compound & symmetry & case & functional & result \\
\hline
HfV2C & Cmmm & on the lattice of HfTi2C & PBEsol & density of electronic states g(E) within roughly 0.2 eV on either side of the Fermi level 1.126 states/eV per atom; average electron speed at the Fermi level 1.923 10⁵ m/s; spin polarisation near the Fermi level 4.80 %; largest atomic spin magnetic moment 0.044 μB; Drude ħω_p (rms average over x, y and z) 3.230 eV; (ρλ)_avg over directions 11.80 10⁻¹⁶ Ω m² \\
CsAgOsO4 & I-4 & on the lattice of CsNaOsO4 & PBEsol & lowest zone-centre optic mode frequency (negative when imaginary) 46.08 cm-1 \\